DFT results

Crystal, Symmetry, Method, Remark, Result
calcium zinc telluride (CaZn4Te5), "I-4m2, #119", PBEsol, doubtful: the cell is unstable against strain in DFT, elastic constant C11 73.00 GPa; elastic constant C12 19.76 GPa; elastic constant C13 36.28 GPa; elastic constant C33 67.18 GPa; elastic constant C44 -39.45 GPa
intermetallic LaTaNbCu2, "I-4m2, #119", PET-OMAD-S (machine-learned potential), doubtful: the cell is unstable against strain in DFT, elastic constant C11 118.9 GPa; elastic constant C12 169.2 GPa; elastic constant C13 68.33 GPa; elastic constant C33 183.4 GPa; elastic constant C44 80.41 GPa
yttrium rhodium silicide (Y2RhSi2), "P4/mbm, #127", PBEsol, doubtful: the cell is unstable against strain in DFT, elastic constant C11 -71.97 GPa; elastic constant C12 359.4 GPa; elastic constant C13 78.52 GPa; elastic constant C33 213.1 GPa; elastic constant C44 85.94 GPa
MgAgSn, P63/mmc, r2SCAN+SOC, doubtful: the cell is unstable against strain in DFT, elastic constant C11 46.50 GPa; elastic constant C12 93.83 GPa; elastic constant C13 54.06 GPa; elastic constant C33 69.53 GPa; elastic constant C44 0.79 GPa
ScHf2NbO8, I-4, MACE-MPA-0 (machine-learned potential), -, elastic constant C11 373.9 GPa; elastic constant C12 133.0 GPa; elastic constant C13 79.98 GPa; elastic constant C33 292.5 GPa; elastic constant C44 16.79 GPa
ScGaO3, R-3c, MACE-MPA-0+D3(BJ) (machine-learned potential), doubtful: the cell is unstable against strain in DFT, elastic constant C11 150.5 GPa; elastic constant C12 385.7 GPa; elastic constant C13 98.37 GPa; elastic constant C33 234.6 GPa; elastic constant C44 57.69 GPa
ZrNbC, R3m, PET-OMAD-S (machine-learned potential), -, elastic constant C11 261.1 GPa; elastic constant C12 103.0 GPa; elastic constant C13 96.87 GPa; elastic constant C33 243.3 GPa; elastic constant C44 6.94 GPa
rutile hafnium oxide, -, PET-OMAD-S (machine-learned potential), -, elastic constant C11 184.0 GPa; elastic constant C12 264.1 GPa; elastic constant C13 147.6 GPa; elastic constant C33 462.8 GPa; elastic constant C44 99.81 GPa; highest zone-centre vibration of the computed cell 772.3 cm⁻¹
K2CdPbO4, I-42m, SevenNet-0 (machine-learned potential), -, elastic constant C11 45.57 GPa; elastic constant C12 46.18 GPa; elastic constant C13 39.27 GPa; elastic constant C33 81.90 GPa; elastic constant C44 -2.01 GPa
Ge2CdS2Te, P3m1, PBEsol, -, elastic constant C11 105.4 GPa; elastic constant C12 43.45 GPa; elastic constant C13 37.82 GPa; elastic constant C33 69.97 GPa; elastic constant C44 -3.38 GPa
TiCoPtCu, F-43m, MACE-MPA-0 (machine-learned potential), -, elastic constant C11 191.5 GPa; elastic constant C12 210.2 GPa; elastic constant C44 98.59 GPa
Ti2W2GeSi, "P4mm, #99", MACE-MPA-0 (machine-learned potential), doubtful: the cell is unstable against strain in DFT, elastic constant C11 238.3 GPa; elastic constant C12 284.7 GPa; elastic constant C13 160.1 GPa; elastic constant C33 419.1 GPa; elastic constant C44 98.12 GPa
strontium copper telluride (SrCu2Te2), "P-3m1, #164", SevenNet-l3i5 (machine-learned potential), doubtful: the cell is unstable against strain in DFT, elastic constant C11 86.74 GPa; elastic constant C12 38.09 GPa; elastic constant C13 29.82 GPa; elastic constant C33 69.63 GPa; elastic constant C44 -10.39 GPa
Ca2SnGeP4, "I-4, #82", HSE06, doubtful: the cell is unstable against strain in DFT, elastic constant C11 126.3 GPa; elastic constant C12 46.66 GPa; elastic constant C13 39.16 GPa; elastic constant C33 34.07 GPa; elastic constant C44 22.11 GPa
intermetallic WPd2, "I4/mmm, #139", PET-OMAD-S (machine-learned potential), doubtful: the cell is unstable against strain in DFT, elastic constant C11 191.9 GPa; elastic constant C12 346.0 GPa; elastic constant C13 191.8 GPa; elastic constant C33 420.4 GPa; elastic constant C44 127.0 GPa
intermetallic LaCu2Sn3, "P6/mmm, #191", HSEsol, -, elastic constant C11 103.3 GPa; elastic constant C12 65.82 GPa; elastic constant C13 45.37 GPa; elastic constant C33 156.0 GPa; elastic constant C44 -1.03 GPa
intermetallic NiCu2Al, "F-43m, #216", SevenNet-0 (machine-learned potential), -, elastic constant C11 144.3 GPa; elastic constant C12 151.9 GPa; elastic constant C44 69.39 GPa
rubidium potassium iridium chloride (Rb2KIrCl6), "I4/m, #87", PBEsol, doubtful: the cell is unstable against strain in DFT, elastic constant C11 30.52 GPa; elastic constant C12 20.10 GPa; elastic constant C13 12.29 GPa; elastic constant C33 43.02 GPa; elastic constant C44 -18.00 GPa
erbium bismuth nitride (Er2BiN2), "I4/mmm, #139", SevenNet-l3i5 (machine-learned potential), -, elastic constant C11 40.17 GPa; elastic constant C12 226.6 GPa; elastic constant C13 55.82 GPa; elastic constant C33 121.6 GPa; elastic constant C44 4.37 GPa
intermetallic Mo4WRu3, "P4/mmm, #123", MACE-MPA-0 (machine-learned potential), doubtful: the cell is unstable against strain in DFT, elastic constant C11 203.0 GPa; elastic constant C12 328.3 GPa; elastic constant C13 208.3 GPa; elastic constant C33 320.4 GPa; elastic constant C44 61.82 GPa
calcium lanthanum silicide (Ca2LaSi6), "P6/mmm, #191", PET-OMat-S (machine-learned potential), -, elastic constant C11 78.36 GPa; elastic constant C12 85.01 GPa; elastic constant C13 33.47 GPa; elastic constant C33 65.92 GPa; elastic constant C44 37.61 GPa
intermetallic TaNbZn, "P4/nmm, #129", PBEsol, doubtful: the cell is unstable against strain in DFT, elastic constant C11 171.5 GPa; elastic constant C12 165.4 GPa; elastic constant C13 123.5 GPa; elastic constant C33 239.2 GPa; elastic constant C44 -19.04 GPa
intermetallic Zn2PtAg, "P4/mmm, #123", SevenNet-l3i5 (machine-learned potential), -, elastic constant C11 156.5 GPa; elastic constant C12 91.36 GPa; elastic constant C13 117.5 GPa; elastic constant C33 186.0 GPa; elastic constant C44 34.18 GPa
SrPbF6, R-3m, PBEsol, doubtful: the cell is unstable against strain in DFT, elastic constant C11 59.28 GPa; elastic constant C12 72.26 GPa; elastic constant C13 36.23 GPa; elastic constant C33 129.5 GPa; elastic constant C44 7.55 GPa
intermetallic TaPtCuZn, "F-43m, #216", PET-OMAD-S (machine-learned potential), -, elastic constant C11 196.5 GPa; elastic constant C12 198.6 GPa; elastic constant C44 63.55 GPa
sodium mercury sulfide (Na2HgS2), "I4/mmm, #139", N12, -, elastic constant C11 44.45 GPa; elastic constant C12 13.71 GPa; elastic constant C13 7.84 GPa; elastic constant C33 74.50 GPa; elastic constant C44 -1.55 GPa
ordered Ti0.2Hf0.8, "R-3m, #166", MACE-MPA-0 (machine-learned potential), doubtful: the cell is unstable against strain in DFT, elastic constant C11 146.7 GPa; elastic constant C12 93.62 GPa; elastic constant C13 72.02 GPa; elastic constant C33 157.5 GPa; elastic constant C44 12.52 GPa
intermetallic MnGa2, "P6/mmm, #191", HSE06, doubtful: the cell is unstable against strain in DFT, elastic constant C11 44.31 GPa; elastic constant C12 104.4 GPa; elastic constant C13 40.38 GPa; elastic constant C33 95.23 GPa; elastic constant C44 1.71 GPa
Ru2Ni2GeSi, "P4mm, #99", PET-OMat-S (machine-learned potential), -, elastic constant C11 193.8 GPa; elastic constant C12 228.2 GPa; elastic constant C13 171.1 GPa; elastic constant C33 318.8 GPa; elastic constant C44 54.00 GPa
intermetallic ZrNbIn, "I4mm, #107", HSE06, doubtful: the cell is unstable against strain in DFT, elastic constant C11 84.79 GPa; elastic constant C12 214.1 GPa; elastic constant C13 93.00 GPa; elastic constant C33 170.3 GPa; elastic constant C44 80.06 GPa
strontium gallium niobium oxide (Sr2GaNbO6), "I4/m, #87", PBEsol, doubtful: the cell is unstable against strain in DFT, elastic constant C11 287.8 GPa; elastic constant C12 88.64 GPa; elastic constant C13 124.8 GPa; elastic constant C33 293.8 GPa; elastic constant C44 -44.69 GPa
Cd4Bi2O, I4/mmm, MACE-MPA-0 (machine-learned potential), -, elastic constant C11 78.27 GPa; elastic constant C12 51.01 GPa; elastic constant C13 54.43 GPa; elastic constant C33 105.0 GPa; elastic constant C44 0.05 GPa